First-principles data

[r2SCAN meta-GGA] Sc2Ni2Ge (space group Immm): 4p-projected electron count per Ge site in the occupied bands = 3.5, DOS-weighted average of E − EF over occupied Ge 4p states = -3.52 eV
[r2SCAN meta-GGA] La6MnGe2S14 (space group P3): net spin moment = 0.00 μB per atom
[r2SCAN meta-GGA] NaAg2HCl4 (space group Fmm2): energy above the convex hull = 50 meV per atom, crystal binding energy relative to isolated atoms = 2.73 eV atom⁻¹, density ρ = 3.68 g/cm^3
[r2SCAN meta-GGA] calcium platinum phosphide CaPt5P (space group P4/mmm): atomic volume = 16.1 Å3/atom